DFT results

[rVV10] tetragonal V₂Te [No. 129], keeping the Ta₂Te lattice: electronic density of states near the Fermi level (within about 0.2 eV) = 1.235 states/eV per atom
[HSE06] beta-elemental tin [No. 141], uniaxially strained by -1.2% along [100]: electronic density of states near the Fermi level (within about 0.2 eV) = 0.401 states/eV per atom, average Fermi velocity = 14.75 10⁵ m/s, uniaxial stress σ (positive in tension) = -0.730 GPa
[HSE12s] orthorhombic Hf₄N [No. 65]: electronic density of states near the Fermi level (within about 0.2 eV) = 0.289 states/eV per atom
[GAM] HfMoNiSi2 [I-4m2], on the lattice of HfCoNiSi2: electronic density of states near the Fermi level (within about 0.2 eV) = 0.576 states/eV per atom